{"formula": "Rb2WBr6", "sg": "Fm-3m", "xc": "hybrid DFT (HSE06)", "E_f [eV per atom]": -1.10, "measured": "formation enthalpy -1106 kJ/mol (single crystal, 298 K)"}
{"formula": "Zn2CdSe3", "sg": "Cmc21", "xc": "DFT-PBEsol", "E_f [eV per atom]": -0.63}
{"formula": "Ba3PbO5", "sg": "P-43m", "xc": "DFT (LDA)", "remark": "doubtful: it includes the strain energy of another functional's geometry", "E_f [eV per atom]": -2.27}
{"formula": "TaRhPdZn", "sg": "I-4m2", "xc": "DFT-PBEsol", "E_f [eV per atom]": -0.48}
{"formula": "TiMnRhGe", "sg": "F-43m", "xc": "DFT-PBEsol", "E_f [eV per atom]": -0.62}
{"formula": "Fe2Co3Al", "sg": "P-3m1", "xc": "DFT (r2SCAN)", "remark": "doubtful: it includes the strain energy of another functional's geometry", "E_f [eV per atom]": -0.36}
{"formula": "Ni5PdAl2", "sg": "I4/mmm", "xc": "SCAN+rVV10", "remark": "doubtful: it includes the strain energy of another functional's geometry", "E_f [eV per atom]": -0.49}
{"formula": "In2Ga2SeTe3", "sg": "R3m", "xc": "AM05", "remark": "doubtful: it includes the strain energy of another functional's geometry", "E_f [eV per atom]": -0.30}
{"formula": "TaPt2Se4Te2", "sg": "Cm", "xc": "r2SCAN+rVV10", "remark": "doubtful: it includes the strain energy of another functional's geometry", "E_f [eV per atom]": -0.50}
{"formula": "MoSbF6", "sg": "R-3", "xc": "hybrid DFT (HSE06)", "remark": "doubtful: it relaxed to a cell whose proportions differ from the given one's by over 8%", "E_f [eV per atom]": -2.41}
{"formula": "AgAuSn", "sg": "F-43m", "xc": "hybrid DFT (HSE06)", "E_f [eV per atom]": -0.05}
{"formula": "AgCuBr6", "sg": "R-3", "xc": "SevenNet-l3i5 (machine-learned potential)", "remark": "doubtful: it relaxed to a cell whose proportions differ from the given one's by over 8%", "E_f [eV per atom]": -0.16}
{"formula": "Au3In4Sn", "sg": "P4mm", "xc": "rev-vdW-DF2", "remark": "doubtful: it includes the strain energy of another functional's geometry", "E_f [eV per atom]": -0.08}
{"formula": "Hf2SnV2Se10", "sg": "P-3m1", "xc": "rVV10", "E_f [eV per atom]": -0.78}
{"formula": "Sb3AlN2As2", "sg": "P3m1", "xc": "hybrid DFT (HSE06)", "E_f [eV per atom]": 0.07}
{"formula": "K2Zn2STeSe", "sg": "Cm", "xc": "DFT (r2SCAN)", "remark": "doubtful: it includes the strain energy of another functional's geometry", "E_f [eV per atom]": -1.05}